2H-filled V_O in a-InGaZnO₄ (cooled at 270 K/ps), site-averaged value by HISS (remark: a learned potential made the glass; not checked against measurements) => ΔE‡ of the lowest-barrier H hop among metals, defect charge 0 0.98 eV, minimum single-hop activation energy for 2 M–H → M–H + OH (q = 0) 1.59 eV